Calculated properties

Q: What does r2SCAN+rVV10 give for one N2 molecule in porous organosilicate glass (SiCOH) with two methyl groups to three Si (modelled as Si27C18O45H54) (at one cell's lowest site, centred 2.96 Å from the nearest atom of the undisturbed glass, closest contact N to H 2.82 Å) (remark: not checked against measurements; the glass is a bond-switching model)?
A: The solution energy (relative to the free gas, negative if bound) is -0.19 eV and the zero-point vibrational energy (ZPVE) correction to the solution energy is 0.02 eV.

Task: estimate the r²SCAN result for Ag-doped Σ9 (221)[1-10] symmetric tilt grain boundary of fcc Cu (one solute atom per 0.77 nm²) (remark: not checked against measurements).
Answer: segregation energy to the free surface, referenced to a substitutional solute in bulk Cu, most favourable site on either fracture surface (negative favours segregation) -0.76 eV

Q: What does r2SCAN-D4//ωB97X-D3(BJ) give for the electron-induced heterolytic cleavage CrOF3 → CrOF2⁺ + F⁻ in the gas phase (remark: not checked against measurements; the double hybrid and the other functionals disagree)?
A: The thermodynamic threshold (T = 0 K) is 11.55 eV.

Q: What does ωB97M-V/C-PCM//B3LYP-D4 give for the process H2O2 + Si(OH)(SiH3)2(SnH3) → H2O + Si(OH)(SiH3)(SnH3)(OSiH3) in the aqueous phase (undissociated molecules at 1 mol/L in pure water, no explicit solvent) (remark: checked against only a few measurements)?
A: The Gibbs free energy of reaction at 25 °C is -517.2 kJ/mol.

Q: What does r2SCAN ΔSCF on r2SCAN+rVV10 geometries give for a C atom (in C11H20O2; bonded to O and 2 C, and to C of the surface) of reacted 2,2,6,6-tetramethyl-3,5-heptanedione (enol) (turned into C12H23O2 (with CH3 from the slab, on Si)) on amorphous SiO2 with 4.1 Si-CH3 per nm² (coverage 0.34 per nm²) (remark: not checked against measurements; one small patch, and a learned potential made the glass; other products may be lower)?
A: The core-level C 1s binding-energy shift (relative to C bonded to O and 2 C in gaseous Hthd, 1.25, 1.43 and 1.53 Å from its heavy neighbours) is -0.75 eV, the initial-state part of the C 1s shift (relative to C bonded to O and 2 C in gaseous Hthd, 1.25, 1.43 and 1.53 Å from its heavy neighbours) is -0.12 eV and the final-state (screening) part of the C 1s shift (relative to C bonded to O and 2 C in gaseous Hthd, 1.25, 1.43 and 1.53 Å from its heavy neighbours) is -0.63 eV.

Q: What does one-shot HSE06 on r2SCAN+rVV10 orbitals and geometries give for a Pca2_1 HfO2 (011) slab in vacuum (8 cation layers) (polar axis c, with 1 × (Cl⁻ added on the positive face and H⁺ added on the negative face) per 37 Å² cell) (remark: not checked against measurements; sensitive to the arrangement of H; the k-mesh can miss a band edge)?
A: The depth of the bulk conduction band minimum below the vacuum level of the positive polar face is 3.38 eV and the χ (bulk CBM, P⁻ surface) is 0.66 eV.

Q: What does RPBE on r2SCAN geometries give for vacancy-mediated migration of Ga in nickel monoaluminide (NiAl) in Pm-3m (on Ni's site, paired with a vacancy of Ni) (remark: not checked against measurements; an upper bound; activation energies built on it missed their lab check)?
A: The 3D migration barrier is 2.48 eV and the highest saddle-point energy for solute jumps, relative to the most stable solute–vacancy pair is 0.98 eV.

Task: estimate the r2SCAN+rVV10//rev-vdW-DF2 result for H/MoSi2(10-11) (atomic adlayer, Si-terminated hexagonal-phase substrate) (1.07 nm² cell) (remark: not checked against measurements; the surface itself rearranges).
Answer: average formation energy per adsorbate at a coverage of 23.4 nm⁻², relative to gas-phase H2 -0.12 eV

Task: estimate the ωB97X-D3(BJ) result for gaseous SnCpMe3⁻ (doublet, rearranged, anion of: (cyclopentadienyl)trimethyltin).
Answer: shortest Sn–C interatomic distance 2.158 angstrom

Task: estimate the B3LYP-D4/C-PCM with no outer waters result for [WO2(C2H4NO2)(OH)(H2O)](aq) (distorted octahedral, singlet, ligand bound by 1 O on N and 1 carbonyl O, protonated at amide N; ligand, in any protonation state: acetohydroxamate).
Answer: O–H bond length for the most positively charged H 0.972 angstrom, zero-point vibrational energy (ZPVE) 295.4 kJ/mol and CN of W 6

Task: estimate the rev-vdW-DF2 result for Al/Rh-terminated RhAl(110) with one Al atom 4.3 Å below the surface replaced by Ga.
Answer: signed vertical distance of Ga above the clean slab's top atoms -4.31 angstrom, off-center displacement of Ga 0.00 angstrom, Ga–Rh NN distance 2.55 angstrom, Ga–Al NN distance 3.00 angstrom, net Bader charge of Ga 0.56 e and max. host atom displacement 0.02 angstrom

Task: estimate the r2SCAN+rVV10 result for the reaction [S]* + HfCpCl3 → Cl* + [S]Hf(C5H5)Cl2* (HfCpCl3 = trichloro(cyclopentadienyl)hafnium) at a full inhibitor layer of butanethiol (bound by BuSH → C4H9* + S* + ½ H2; 2.7 per nm²) on clean tungsten (110) surface (1.48 nm² cell) (remark: an unconfirmed saddle).
Answer: Bader net atomic charge of the reacting W at the saddle point 0.26 e, Bader net atomic charge of the reacting S at the saddle point -1.03 e, Bader net atomic charge of the reacting Hf at the saddle point 2.29 e and Bader net atomic charge of the reacting Cl at the saddle point -0.67 e

Task: estimate the r²SCAN result for an In atom (with a share of the trapped electrons; neighbours O at 2.20, 2.21, 2.33, 2.37 and 2.39 Å; nearest metal In at 3.18 Å; 2.86 Å from the defect) at interstitial H (charge -1; as a hydroxyl; nearest metals Zn at 2.5 Å, In at 2.7 Å, In at 2.7 Å, In at 2.9 Å and Ga at 3.1 Å) in amorphous phase of In-Ga-Zn-O with 4:2:3 cation stoichiometry (remark: not checked against measurements; a learned potential made the glass; it may ionize in a larger cell; metals trap two of the electrons, and in HSE06 such forms are almost never as stable as charge +1; without the cell's charged background, about 0.2 eV higher per unit of positive charge; with the core hole its sign may differ).
Answer: initial-state In 1s core-level binding energy shift relative to the In average in the defect-free film 0.51 eV and initial-state In 1s core-level binding energy shift relative to the same atom in the defect-free structure 0.39 eV

Q: What does r²SCAN give for the Ga_{i}-C_{O} complex in β-gallia in C2/m (charge +1, on the Ga site with 4 O at 1.84 to 1.87 Å and the O site with 3 Ga at 1.84 to 1.94 Å, atom: O with 4 Ga at 1.90 to 2.05 Å, 2.0 Å from the defect)?
A: The ground-state q_Bader(O) is -1.31 e and the O Bader charge variation ΔQ with respect to the perfect lattice is -0.01 e.

Q: What does ωB97M-V//PBE0-D3(BJ) give for the gas-phase reaction Fe(CO)4(CNMe) → Fe(CO)4 + CNMe (CNMe: methyl isocyanide) (remark: this method missed its lab check; unsure, as CCSD(T) disagrees; a ground state's spin is unsure)?
A: The reaction enthalpy for bond cleavage at 298 K is 154.7 kJ/mol, the ΔG_r at 298 K and 1 bar is 105 kJ/mol, the ΔG_r at 500 K and 1 bar is 68 kJ/mol and the ΔG_r at 700 K and 1 bar is 32 kJ/mol.

Task: estimate the HSE06+rVV10 on r2SCAN+rVV10 geometries result for one Rh atom on free-standing single-layer trigonal-prismatic (1H) MoS2 with one top-face S vacancy, at 6% biaxial tensile strain (remark: not checked against measurements; leaving the opening costs more).
Answer: penetration barrier from above, relative to the landing site 0.91 eV and bottom-to-top penetration barrier (E_b) from the as-landed adsorbed state 0.92 eV